Simulation summary

amorphous InGaZnO4, O atom (bonded to 2 In, 1 Ga and 1 Zn; 3.71 Å from the defect) at interstitial H (charge +1; as a hydroxyl; nearest metals Ga at 2.3 Å, Zn at 2.5 Å, Zn at 2.5 Å, In at 2.6 Å and Zn at 2.7 Å) | DFT (r2SCAN) (remark: such values missed their lab check; a learned potential made the glass; the sign means little, as η is near 1) | electric quadrupole coupling constant C_Q of the O-17 nucleus 2.32 MHz | asymmetry ηQ of the quadrupole coupling tensor 0.91
amorphous In-Ga-Zn oxide (In:Ga:Zn = 5:1:3), O atom (bonded to 3 In and 1 Zn at 1.98 to 2.26 Å), defect-free, quenched sample 4 | r2SCAN with semicore states (remark: such values missed their lab check; a learned potential made the glass) | electric quadrupole coupling constant C_Q of the O-17 nucleus 2.38 MHz
a-InGaZnO (In:Ga:Zn = 5:1:6), O atom (bonded to 2 In and 2 Zn; 2.67 Å from the defect) at interstitial H (charge -1; as H on metal; nearest metals Zn at 1.7 Å, In at 2.0 Å, In at 2.8 Å, In at 3.0 Å and Zn at 3.1 Å) | DFT (r2SCAN) (remark: such values missed their lab check; a learned potential made the glass; usually not the lowest form at this charge; the sign means little, as η is near 1) | electric quadrupole coupling constant C_Q of the O-17 nucleus 2.11 MHz | asymmetry ηQ of the quadrupole coupling tensor 0.91
amorphous gallium zinc oxide with an atomic Ga:Zn ratio of 5:1, O atom (bonded to 3 Ga and 1 Zn; to 2 Ga and 1 Zn without the defect; 2.32 Å from the defect) at interstitial H (charge +1; as a hydroxyl; nearest metals Ga at 2.3 Å, Ga at 2.4 Å, Ga at 2.5 Å, Ga at 2.5 Å and Ga at 3.1 Å) | LAK on r2SCAN geometries (remark: such values missed their lab check; a learned potential made the glass; the sign means little, as η is near 1) | electric quadrupole coupling constant C_Q of the O-17 nucleus 2.26 MHz
a-InGaZnO (In:Ga:Zn = 1:3:2), O atom (bonded to 2 In and 1 Ga; 3.81 Å from the defect) at an O vacancy (charge 0; the missing O was bonded to 3 In and 1 Ga; nearest metals Ga at 1.7 Å, In at 2.2 Å, In at 2.5 Å, In at 2.6 Å and Zn at 3.1 Å) | HSE06 on r2SCAN geometries (remark: such values missed their lab check; a learned potential made the glass) | electric quadrupole coupling constant C_Q of the O-17 nucleus 4.80 MHz
a-InGaZnO (In:Ga:Zn = 3:2:1), O atom (bonded to 3 In and 1 Zn; 2.73 Å from the defect) at interstitial H (charge -1; as H on metal; nearest metals Zn at 1.8 Å, In at 1.9 Å, Ga at 2.9 Å, Zn at 3.1 Å and In at 3.1 Å) | HSE06 on r2SCAN geometries (remark: such values missed their lab check; a learned potential made the glass; usually not the lowest form at this charge) | electric quadrupole coupling constant C_Q of the O-17 nucleus 3.68 MHz
a-InGaZnO (In:Ga:Zn = 3:1:1), O atom (bonded to 1 In, 1 Ga and 1 Zn; 2.44 Å from the defect) at interstitial H (charge -1; as H on metal; nearest metals Ga at 1.7 Å, In at 1.8 Å, Zn at 2.7 Å, In at 3.2 Å and In at 3.3 Å) | DFT (r2SCAN) (remark: such values missed their lab check; a learned potential made the glass; usually not the lowest form at this charge) | electric quadrupole coupling constant C_Q of the O-17 nucleus 3.59 MHz | asymmetry ηQ of the quadrupole coupling tensor 0.43
a-InGaZnO (In:Ga:Zn = 4:1:1), O atom (bonded to 3 In and 1 Ga; to 2 In and 1 Ga without the defect; 3.10 Å from the defect) at an O vacancy holding one H (charge +1; as H on metal; the missing O was bonded to 4 In; nearest metals In at 2.0 Å, In at 2.1 Å, In at 2.2 Å, In at 2.8 Å and In at 3.7 Å) | LAK on r2SCAN geometries (remark: such values missed their lab check; a learned potential made the glass) | electric quadrupole coupling constant C_Q of the O-17 nucleus 2.59 MHz
a-InGaZnO (In:Ga:Zn = 1:1:4), O atom (bonded to 1 Ga and 3 Zn; 2.81 Å from the defect) at an O vacancy holding one H (charge -1; as H on metal; the missing O was bonded to 4 Zn; nearest metals Zn at 1.1 Å, Zn at 1.6 Å, Zn at 2.2 Å, Zn at 3.2 Å and Zn at 3.3 Å) | HSE06 on r2SCAN geometries (remark: such values missed their lab check; a learned potential made the glass; metals trap two of the electrons, and in HSE06 such forms are almost never as stable as charge +1; includes a lasting rearrangement of the glass) | electric quadrupole coupling constant C_Q of the O-17 nucleus -1.96 MHz
amorphous In-Ga-Zn oxide (In:Ga:Zn = 2:3:1), O atom (bonded to 2 Ga; to 2 Ga and 1 Zn without the defect; 2.51 Å from the defect) at an O vacancy holding two H (charge 0; as two H on metals; the missing O was bonded to 1 In and 2 Ga; nearest metals Ga at 1.8 Å, In at 2.1 Å, Ga at 2.5 Å, Zn at 3.3 Å and Ga at 3.4 Å) | DFT (r2SCAN) (remark: such values missed their lab check; a learned potential made the glass) | electric quadrupole coupling constant C_Q of the O-17 nucleus 4.78 MHz | asymmetry ηQ of the quadrupole coupling tensor 0.75
a-InGaZnO (In:Ga:Zn = 2:1:1), O atom (bonded to 3 In and 1 Zn at 1.94 to 2.19 Å), defect-free, quenched sample 2 | HSE06 on r2SCAN geometries (remark: such values missed their lab check; a learned potential made the glass) | electric quadrupole coupling constant C_Q of the O-17 nucleus -1.73 MHz
amorphous In-Ga-Zn oxide (In:Ga:Zn = 1:3:6), O atom (bonded to 1 Ga and 3 Zn; 2.69 Å from the defect) at an O vacancy holding one H (charge +1; as H on metal; the missing O was bonded to 1 In, 2 Ga and 1 Zn; nearest metals Ga at 1.8 Å, Zn at 1.9 Å, In at 2.6 Å, Ga at 2.9 Å and Ga at 3.3 Å) | LAK on r2SCAN geometries (remark: such values missed their lab check; a learned potential made the glass; includes a lasting rearrangement of the glass) | electric quadrupole coupling constant C_Q of the O-17 nucleus -2.43 MHz
amorphous In-Ga-Zn oxide (In:Ga:Zn = 2:2:1), O atom (bonded to 1 In and 2 Ga at 1.80 to 2.17 Å) (the higher in coupling of 2 such), defect-free, quenched sample 3 | DFT (r2SCAN) (remark: such values missed their lab check; a learned potential made the glass) | electric quadrupole coupling constant C_Q of the O-17 nucleus 5.04 MHz | asymmetry ηQ of the quadrupole coupling tensor 0.63
a-InGaZnO (In:Ga:Zn = 1:2:1), O atom (bonded to 2 In and 1 Ga; 3.98 Å from the defect) at an O vacancy holding one H (charge +1; as H on metal; the missing O was bonded to 1 In and 2 Ga; nearest metals Ga at 1.9 Å, In at 2.0 Å, Ga at 2.9 Å, In at 3.1 Å and Zn at 3.3 Å) | HSE06 on r2SCAN geometries (remark: such values missed their lab check; a learned potential made the glass; includes a lasting rearrangement of the glass; the sign means little, as η is near 1) | electric quadrupole coupling constant C_Q of the O-17 nucleus 5.50 MHz
amorphous In-Ga-Zn oxide (In:Ga:Zn = 3:1:2), O atom (bonded to 3 In and 1 Ga at 1.89 to 2.37 Å), defect-free, quenched sample 7 | LAK on r2SCAN geometries (remark: such values missed their lab check; a learned potential made the glass) | electric quadrupole coupling constant C_Q of the O-17 nucleus 4.41 MHz
In₂O₃ with an amorphous structure, O atom (bonded to 4 In at 2.11 to 2.44 Å), defect-free, quenched sample 4 | DFT (r2SCAN) (remark: such values missed their lab check; a learned potential made the glass) | electric quadrupole coupling constant C_Q of the O-17 nucleus -2.87 MHz | asymmetry ηQ of the quadrupole coupling tensor 0.81
a-InGaZnO (In:Ga:Zn = 2:1:2), O atom (bonded to 3 In and 1 Zn at 2.10 to 2.28 Å), defect-free, quenched sample 4 | r2SCAN with semicore states (remark: such values missed their lab check; a learned potential made the glass) | electric quadrupole coupling constant C_Q of the O-17 nucleus 3.76 MHz
a-InGaZnO (In:Ga:Zn = 4:2:3), O atom (bonded to 2 In and 2 Ga; 2.85 Å from the defect) at interstitial H (charge -1; as H on metal; nearest metals Zn at 1.6 Å, Zn at 2.0 Å, Ga at 2.5 Å, In at 3.2 Å and In at 3.2 Å) | DFT (r2SCAN) (remark: such values missed their lab check; a learned potential made the glass; usually not the lowest form at this charge) | electric quadrupole coupling constant C_Q of the O-17 nucleus 3.29 MHz | asymmetry ηQ of the quadrupole coupling tensor 0.57
amorphous indium zinc oxide with an atomic In:Zn ratio of 1:1, O atom (bonded to 2 In and 2 Zn; 2.99 Å from the defect) at an O vacancy (charge +2; the missing O was bonded to 3 In and 1 Zn; nearest metals Zn at 2.1 Å, In at 2.2 Å, In at 2.5 Å, In at 2.7 Å and Zn at 3.4 Å) | DFT (r2SCAN) (remark: such values missed their lab check; a learned potential made the glass) | electric quadrupole coupling constant C_Q of the O-17 nucleus 1.39 MHz | asymmetry ηQ of the quadrupole coupling tensor 0.84
amorphous gallium zinc oxide with an atomic Ga:Zn ratio of 2:1, O atom (bonded to 3 Ga; 2.72 Å from the defect) at an O vacancy holding one H (charge +1; as H on metal; the missing O was bonded to 2 Ga and 2 Zn; nearest metals Ga at 1.8 Å, Zn at 2.1 Å, Ga at 2.4 Å, Zn at 2.6 Å and Ga at 3.4 Å) | LAK on r2SCAN geometries (remark: such values missed their lab check; a learned potential made the glass) | electric quadrupole coupling constant C_Q of the O-17 nucleus 5.42 MHz
Ga₂O₃ with an amorphous structure, O atom (bonded to 3 Ga; 3.44 Å from the defect) at an O vacancy (charge 0; the missing O was bonded to 3 Ga; nearest metals Ga at 1.5 Å, Ga at 1.6 Å, Ga at 2.2 Å, Ga at 3.4 Å and Ga at 3.5 Å) | LAK on r2SCAN geometries (remark: such values missed their lab check; a learned potential made the glass) | electric quadrupole coupling constant C_Q of the O-17 nucleus 5.37 MHz
amorphous gallium zinc oxide with an atomic Ga:Zn ratio of 1:5, O atom (bonded to 1 Ga and 2 Zn; 3.77 Å from the defect) at interstitial H (charge -1; as a hydroxyl; nearest metals Zn at 2.4 Å, Zn at 2.4 Å, Zn at 2.6 Å, Zn at 2.6 Å and Zn at 2.7 Å) | LAK on r2SCAN geometries (remark: such values missed their lab check; a learned potential made the glass; metals trap two of the electrons, and in HSE06 such forms are almost never as stable as charge +1; includes a lasting rearrangement of the glass) | electric quadrupole coupling constant C_Q of the O-17 nucleus 4.30 MHz
a-InGaZnO (In:Ga:Zn = 10:1:1), O atom (bonded to 4 In; 3.33 Å from the defect) at interstitial H (charge -1; as a hydroxyl; nearest metals Ga at 2.4 Å, In at 2.4 Å, Zn at 2.6 Å, In at 2.8 Å and In at 3.1 Å) | HSE06 on r2SCAN geometries (remark: such values missed their lab check; a learned potential made the glass; metals trap two of the electrons, and in HSE06 such forms are almost never as stable as charge +1; includes a lasting rearrangement of the glass) | electric quadrupole coupling constant C_Q of the O-17 nucleus 1.72 MHz
amorphous gallium zinc oxide with an atomic Ga:Zn ratio of 1:2, O atom (bonded to 1 Ga and 3 Zn; 2.72 Å from the defect) at an O vacancy holding one H (charge -1; as H on metal; the missing O was bonded to 2 Ga and 1 Zn; nearest metals Ga at 1.6 Å, Ga at 1.7 Å, Zn at 2.1 Å, Zn at 2.6 Å and Zn at 3.5 Å) | LAK on r2SCAN geometries (remark: such values missed their lab check; a learned potential made the glass; metals trap two of the electrons, and in HSE06 such forms are almost never as stable as charge +1) | electric quadrupole coupling constant C_Q of the O-17 nucleus 3.80 MHz
amorphous indium zinc oxide with an atomic In:Zn ratio of 1:2, O atom (bonded to 2 In and 2 Zn; 2.80 Å from the defect) at an O vacancy holding one H (charge +1; as H on metal; the missing O was bonded to 2 In and 2 Zn; nearest metals Zn at 2.0 Å, Zn at 2.1 Å, In at 2.1 Å, In at 2.4 Å and Zn at 3.4 Å) | LAK on r2SCAN geometries (remark: such values missed their lab check; a learned potential made the glass) | electric quadrupole coupling constant C_Q of the O-17 nucleus 3.27 MHz
amorphous indium gallium oxide with an atomic In:Ga ratio of 3:1, O atom (bonded to 4 In; 2.83 Å from the defect) at an O vacancy (charge 0; the missing O was bonded to 2 In and 1 Ga; nearest metals Ga at 1.6 Å, In at 2.0 Å, In at 2.6 Å, In at 2.9 Å and In at 3.7 Å) | LAK on r2SCAN geometries (remark: such values missed their lab check; a learned potential made the glass) | electric quadrupole coupling constant C_Q of the O-17 nucleus -1.97 MHz
amorphous indium zinc oxide with an atomic In:Zn ratio of 1:3, O atom (bonded to 2 In and 2 Zn; 2.62 Å from the defect) at an O vacancy holding two H (charge 0; as two H on metals; the missing O was bonded to 2 In and 2 Zn; nearest metals Zn at 1.9 Å, Zn at 2.3 Å, In at 2.4 Å, In at 2.6 Å and Zn at 2.7 Å) | HSE06 on r2SCAN geometries (remark: such values missed their lab check; a learned potential made the glass; includes a lasting rearrangement of the glass) | electric quadrupole coupling constant C_Q of the O-17 nucleus 3.50 MHz
a-InGaZnO (In:Ga:Zn = 1:1:2), O atom (bonded to 2 In and 1 Ga; 2.64 Å from the defect) at an O vacancy holding two H (charge 0; as two H on metals; the missing O was bonded to 1 In and 3 Zn; nearest metals Zn at 1.8 Å, In at 2.1 Å, Zn at 2.1 Å, Zn at 2.6 Å and Zn at 3.5 Å) | LAK on r2SCAN geometries (remark: such values missed their lab check; a learned potential made the glass; the sign means little, as η is near 1) | electric quadrupole coupling constant C_Q of the O-17 nucleus 5.08 MHz